{"formula": "IrSi (iridium monosilicide)", "sg": "Pnma, No. 62", "case": "Bi in solid solution, rich limits set by the pure elements or spontaneous vacancies, ignoring other compounds", "xc": "r2SCAN", "remark": "this method missed its lab check; this route is in doubt", "equilibrium activation energy of diffusion by Si vacancies, from its most stable site (Ir-rich) [eV]": 2.92, "equilibrium activation energy of diffusion by Si vacancies, from its most stable site (Si-rich) [eV]": 4.40}
{"formula": "gaseous Sc(C17H29)(C8H8)", "case": "from the crystal with space group P21/c, 4 formula units per primitive cell, hypothetical packing copied from the Y analogue", "xc": "rev-vdW-DF2", "dipole moment [D]": 1.85, "mean Sc-C bond length [Å]": 2.430}
{"formula": "nickel–CH3CH(CH3)NC(CH3)NC(CH3)CH3 fragment on the Al-terminated Ni2Al3(10-11) surface", "xc": "rev-vdW-DF2", "remark": "this method missed its lab check", "formation energy (against Ni(s), CH4(g), NH3(g) and H2(g)) [eV]": 4.58}
{"formula": "beta-Ga2O3", "sg": "C2/m", "case": "Fe on Ga's site next to Si on Ga's site, charge +1, spin 5/2, on the Ga site with 4 O at a mean 1.84 Å and the Ga site with 6 O at a mean 2.00 Å, about Cs symmetry, nucleus: Ga with 4 O at 1.83 to 1.87 Å, 3.34 Å from the atom with the most spin, mean of 2 alike", "xc": "HSE06", "quadrupole coupling eQVzz/h of ⁶⁹Ga [MHz]": 15.1, "field-gradient asymmetry η": 0.83, "net spin on the atom (in its Voronoi cell) [electrons]": 0.005, "net s spin on the atom (in its PAW sphere) [electrons]": 0.001, "net p spin on the atom (in its PAW sphere) [electrons]": 0.003, "net d spin on the atom (in its PAW sphere) [electrons]": 0.002}
{"formula": "bare MgO(100) surface", "case": "Si atom (bonded to 2 H and 2 I, and to O of the surface) of intact adsorbed SiH2I2, coverage 0.71 per nm²", "xc": "HSE06 ΔSCF on r2SCAN+rVV10 geometries", "remark": "its lab check passed, but had no case like this", "core-level Si 2p3/2 binding energy (from the vacuum level of the adsorbate-free surface, calibrated to one measured line) [eV]": 106.13}
{"formula": "Hacac adsorbed on Al/Cu-terminated θ-CuAl2(101)", "case": "Hacac: acetylacetone (enol)", "xc": "detailed balance with unit sticking on rev-vdW-DF2", "remark": "this method missed its lab check on binding energies", "log10 of the desorption rate constant in s⁻¹ (200 °C)": 6.2, "log10 of the desorption rate constant in s⁻¹ (300 °C)": 8.3, "log10 of the desorption rate constant in s⁻¹ (400 °C)": 9.8}
{"formula": "clean W(110)", "case": "band of the W-O stretch of O bonded to Mo and three W (mixed with the Mo-O stretch of O bonded to Mo and three W; the 2nd highest in wavenumber of 3 such; 2 modes per cell) at the reacting site after the step MoO2Cl* → MoO2* + Cl* (earlier: MoO2Cl2 dissociates at its bond to Cl), 1.1 nm² cell", "xc": "r2SCAN+rVV10", "remark": "such values missed their lab check in r2SCAN+rVV10; other bonds also changed, which the equation doesn't show; the product may have lower forms", "harmonic wavenumber of the band's lowest mode [cm-1]": 384, "harmonic wavenumber of the band's highest mode [cm-1]": 405}
{"formula": "(0001) surface of β-Si3N4 bearing 6.0 NH2 and 6.0 NH per square nanometer", "case": "band of the antisymmetric N-H stretch of weakly hydrogen-bonded NH2 bonded to Si (the lower in wavenumber of 2 such; 2 modes per cell) at the reacting site after the step N-H* + HfI4 → N-HfI3* + HI, 1.5 nm² cell", "xc": "r2SCAN+rVV10", "remark": "not checked against measurements; the product may have lower forms", "infrared intensity (per cell, field normal to the surface) [km/mol]": 1.0}
{"formula": "the reaction RuO(CH2CHCHCH2)* → RuO* + CH2CHCHCH2* on Ru(10-15)", "xc": "harmonic transition-state theory on r2SCAN+rVV10//rev-vdW-DF2", "remark": "the same calculation in rev-vdW-DF2 missed its lab check on barriers", "log10 of the backward rate constant in s⁻¹ (300 °C, per site at unit coverages)": 4.7}
{"formula": "amorphous In-Ga-Zn-O (In:Ga:Zn = 3:1:1)", "case": "In atom (bonded to 5 O; 3.35 Å from the defect) at an O vacancy (charge 0; the missing O was bonded to 2 In and 1 Ga; nearest metals In at 1.4 Å, Ga at 1.8 Å, In at 2.9 Å, In at 3.3 Å and Zn at 3.5 Å)", "xc": "LAK on r2SCAN geometries", "remark": "such values missed their lab check, which had only other elements; a learned potential made the glass; includes a lasting rearrangement of the glass", "quadrupole coupling C_Q of ¹¹⁵In [MHz]": 132}
{"formula": "monoclinic ZrO2", "sg": "P21/c", "case": "Ta on Zr's site next to interstitial H, charge +1, spin 1/2, about C1 symmetry, nucleus: Zr with 7 O at 2.05 to 2.25 Å, 3.4 Å from the atom with the most spin", "xc": "HSE06", "remark": "hardly checked against measurements for such a metal; this charge is never the stable one; the isotropic part lacks core polarization", "axial ⁹¹Zr hyperfine coupling b (A∥ = a + 2b) [MHz]": 0.56}
{"formula": "amorphous indium-zinc oxide (1:5 In:Zn)", "case": "O atom (neighbours Zn at 1.96 Å (which has 4 O), Zn at 1.96 Å (4 O), Zn at 2.00 Å (4 O), Zn at 2.08 Å (5 O)), defect-free, quenched sample 5", "xc": "r2SCAN", "remark": "not checked against measurements; a learned potential made the glass", "initial-state O 1s binding-energy shift (relative to its element's mean in the defect-free film) [eV]": -0.12}
{"formula": "amorphous In-Ga-Zn oxide (In:Ga:Zn = 1:4:1)", "case": "In atom (bonded to 6 O; 3.57 Å from the defect) at an O vacancy holding one H (charge -1; as H on metal; the missing O was bonded to 2 Ga; nearest metals Ga at 1.9 Å, Ga at 2.3 Å, Zn at 2.6 Å, Ga at 2.9 Å and Zn at 3.0 Å)", "xc": "r2SCAN", "remark": "not checked against measurements; a learned potential made the glass; metals trap two of the electrons, and in HSE06 such forms are almost never as stable as charge +1; without the cell's charged background, about 0.2 eV higher per unit of positive charge; with the core hole its sign may differ", "initial-state In 1s binding-energy shift (relative to its element's mean in the defect-free film) [eV]": -0.01, "initial-state In 1s binding-energy shift (relative to the same atom without the defect) [eV]": -0.31}
{"formula": "N_O near the interface of the SiO2-capped polar faces of Al0.25Ga0.75N", "case": "5.5 Å into the amorphous SiO2 from interface 2, the N face, (000-1), of Al0.25Ga0.75N against SiO2, at a site bonded to 2 Si", "xc": "HSE06", "remark": "one site in one model; not converged with the cell's size; an unsure charge correction; this method missed its lab check", "effective correlation energy U (charge +2) [eV]": 0.99}
{"formula": "clean Pt(111)", "case": "ordered monolayer of the thiol C2H6S (R-SH → RS* + ½ H2, R = ethyl), 3.75 molecules per nm², 1 per cell", "xc": "rev-vdW-DF2", "mean number of bonds to the surface [per molecule]": 3, "mean bond length from the molecule's S to the surface's Pt [Å]": 2.52}
{"formula": "second intermediate in the aqueous cleavage of the Ga-O bond of Ga(OH)2(H2O)-OZn(OH)(H2O)2 (a cluster model of an oxide of In, Ga, Zn or Sn, such as IGZO or ITO) by oxalic acid", "case": "3 further explicit waters, etchant at 1 mol/L, a path on which the metal first binds the new group; at this point: with the bond whole and a new group other than water on the metal", "xc": "ωB97M-V/SMD//B3LYP-D4", "Ga-O Wiberg bond order (bond to the leaving group)": 0.56}
{"formula": "V (vanadium metal)", "sg": "Im-3m, No. 229", "case": "F–vacancy complex, vacancies in equilibrium, under 1 bar each of HF and H2, if no compound forms", "xc": "PBEsol on rescaled r2SCAN geometries", "remark": "not checked against measurements; run without spin, though r2SCAN would give the crystal moments", "log10 of the solubility in F atoms per host atom (100 °C)": -28.6, "log10 of the solubility in F atoms per host atom (400 °C)": -17.6, "log10 of the solubility in F atoms per host atom (800 °C)": -12.4}
{"formula": "amorphous indium-gallium oxide (1:2 In:Ga)", "case": "O atom (bonded to 3 Ga at 1.83 to 1.94 Å), defect-free, quenched sample 6", "xc": "LAK on r2SCAN geometries", "remark": "such values missed their lab check; a learned potential made the glass", "quadrupole coupling C_Q of ¹⁷O [MHz]": 6.03}
{"formula": "V2AlC (vanadium aluminium carbide)", "sg": "P6_3/mmc, No. 194", "case": "Bi dopant on a vanadium site", "xc": "PBEsol on r2SCAN geometries", "remark": "not checked against measurements", "solution energy (against bulk Bi and bulk V) [eV]": 6.32}
{"formula": "gas-phase dissociation MoO2H(iPr-amd) → MoO2H + iPr-amd", "case": "iPr-amd: N,N'-diisopropylacetamidinato", "xc": "r2SCAN-D4//ωB97X-D3(BJ)", "remark": "not checked against measurements", "bond dissociation energy at 0 K [eV]": 4.50}
{"formula": "SiO2 on Si3N4", "case": "Si atom (bonded to 3 O at 1.61 to 1.65 Å and 1 Si at 2.43 Å; 1.3 Å from the defect's centre; 5.3 Å into the amorphous SiO2 from the other interface) at an O vacancy (charge 0; 5.2 Å into the amorphous SiO2 from the interface) in a stack", "xc": "HSE06", "remark": "one small model of the interface", "intrinsic-atomic-orbital (IAO) charge of Si (ground state) [e]": 1.39}
{"formula": "H-passivated Si(110)", "case": "reaction H* + H* → H2(g) (recombinative desorption) at two top atoms that face each other across a trough (Si-H and Si-H), 1.25 nm² cell", "xc": "RPBE//r2SCAN+rVV10", "remark": "not checked against measurements", "reaction energy (to the separated products) [eV]": 2.05, "reaction energy (to the adsorbed products, before desorption) [eV]": 2.06, "desorption energy of the gaseous product [eV]": 0.00}
{"formula": "Ir(CH2CHCH2)(CH2CHCH)(a) → Ir(CH2CHCH2)(a) + CH2CHCH(a) on the iridium (100) surface", "xc": "RPBE//rev-vdW-DF2", "activation barrier from the adsorbed reactant [eV]": 0.36}
{"formula": "HfO2 (hafnium dioxide)", "case": "O PKA, monoclinic baddeleyite structure, axes a < b < c, β = 99°, bonded to 3 Hf, 192-atom cell at 0 K, kicked about 3° off [010], 40° from pointing at a bonded neighbour, on a line that passes 1.2 Å from the O atom 2.5 Å ahead", "xc": "r2SCAN molecular dynamics", "greatest kinetic energy of any other atom (after a recoil of 11.9 eV) [eV]": 1.0, "greatest kinetic energy of any other atom (after a recoil of 14.3 eV) [eV]": 1.5, "greatest kinetic energy of any other atom (after a recoil of 17.2 eV) [eV]": 2.4, "greatest kinetic energy of any other atom (after a recoil of 20.6 eV) [eV]": 3.2, "greatest kinetic energy of any other atom (after a recoil of 22.6 eV) [eV]": 4.8, "greatest kinetic energy of any other atom (after a recoil of 24.8 eV) [eV]": 7.2}
{"formula": "amorphous gallium-zinc oxide (1:1 Ga:Zn)", "case": "Zn atom (bonded to 4 O; 3.04 Å from the defect) at an O vacancy holding one H (charge -1; as H on metal; the missing O was bonded to 2 Ga and 1 Zn; nearest metals Ga at 1.7 Å, Ga at 2.0 Å, Zn at 2.2 Å, Ga at 3.6 Å and Ga at 3.6 Å)", "xc": "LAK on r2SCAN geometries", "remark": "such values missed their lab check; a learned potential made the glass; metals trap two of the electrons", "quadrupole coupling C_Q of ⁶⁷Zn [MHz]": 30.2}
{"formula": "Nb(110) slab, initially bare, with O surface coverage of 3.3 atoms per square nanometre", "case": "removal of one surface atom as NbO2(g), 0.92 nm² cell", "xc": "r2SCAN+rVV10", "remark": "not checked against measurements; an upper bound", "removal energy (at the easiest site found, with any ligands taken from the surface) [eV]": 9.84}
{"formula": "polar orthorhombic (Pca21) Hf0.5Zr0.5O2 with Sc on 3.12% of the cation sites and F on 1.56% of the anion sites", "case": "stress-free, one quasi-random Zr16Hf15ScO63F cell", "xc": "PBEsol", "mean static permittivity (at fixed strain)": 24.0, "static permittivity along the long axis a (at fixed strain)": 21.1, "static permittivity along b (at fixed strain)": 26.2, "static permittivity along the polar axis c (at fixed strain)": 24.7}
{"formula": "OH-terminated α-cristobalite SiO2(101) with 4.9 OH nm⁻² as single silanols", "case": "reaction B-O-H* + SiH3(NiPr2) → B-O-SiH3* + HNiPr2 (next cycle's ligand exchange; following O-H* + BCl3 → O-BCl2* + HCl and then O-BCl2* + H2O → O-BCl(OH)* + HCl and then O-BCl(OH)* + H2O → O-B(OH)2* + HCl; the grafted B is bonded to one O of the surface), 1.63 nm² cell", "xc": "HSE06-D3(BJ)//r2SCAN+rVV10", "calculated gap of the thin slab with its surface states (before the step) [eV]": 7.70, "highest occupied level of the slab (before the step, relative to vacuum) [eV]": -8.98, "lowest unoccupied level of the slab (before the step, relative to vacuum) [eV]": -1.28, "calculated gap of the thin slab with its surface states (after the step, with any gaseous product gone) [eV]": 7.66, "highest occupied level of the slab (after the step, with any gaseous product gone, relative to vacuum) [eV]": -8.94, "lowest unoccupied level of the slab (after the step, with any gaseous product gone, relative to vacuum) [eV]": -1.28}
{"formula": "interstitial C near the interface of SiO2 on 4H-SiC(1-100)", "case": "1.0 Å into the amorphous SiO2 from interface 2, bonded to 1 C + 1 O at charge +2, bonded to 1 C + 1 O + 1 Si at charge -2", "xc": "HSE06", "remark": "one site in one model; shallow levels aren't counted; includes a wider rearrangement of the stack; the defect moves or rebonds away from this site", "stable charge with the Fermi level at the VBM of 4H-SiC [e]": 2, "stable charge with the Fermi level at the CBM of 4H-SiC [e]": 0.00}
{"formula": "the reaction Sc(MeCp)3* → Sc(cyclo[C(CH2)CHCHCHCH])(MeCp)2* + H* on Sc/Si-terminated ScSi(010) (axes c < a < b)", "xc": "harmonic transition-state theory on optB88-vdW//rev-vdW-DF2", "remark": "the same calculation in rev-vdW-DF2 missed its lab check on barriers; an adsorbate's ring lies on the surface, and has nearly left its metal", "log10 of the backward rate constant in s⁻¹ (300 °C, per site at unit coverages)": -4.6}
{"formula": "Rh(hfac)(CO)2* → Rh(CF3C(O)CC(CF3)O)(CO)2* + H* step on a rhodium(211) surface precovered with 5.6 aluminum atoms per nm²", "case": "1.78 nm² cell, hfac: hexafluoroacetylacetonate", "xc": "harmonic transition-state theory on optB88-vdW//rev-vdW-DF2", "remark": "the same calculation in rev-vdW-DF2 missed its lab check on clean surfaces' barriers; it may split as it lands; the barrier may be too low, as DFT didn't follow the whole path; may be too fast, as any rise to the separated fragments isn't counted", "log10 of the forward rate constant in s⁻¹ (200 °C)": -9.2, "log10 of the forward rate constant in s⁻¹ (300 °C)": -5.1, "log10 of the forward rate constant in s⁻¹ (400 °C)": -2.3}
{"formula": "amorphous In-Ga-Zn-O (In:Ga:Zn = 2:1:1)", "case": "O atom (bonded to 2 In and 1 Ga; to 3 In and 1 Ga without the defect; 2.70 Å from the defect) at an O vacancy holding two H (charge 0; as two H on metals; the missing O was bonded to 3 In; nearest metals In at 1.9 Å, In at 2.1 Å, In at 2.3 Å, In at 3.1 Å and Ga at 3.4 Å)", "xc": "LAK on r2SCAN geometries", "remark": "such values missed their lab check; a learned potential made the glass", "quadrupole coupling C_Q of ¹⁷O [MHz]": 3.47}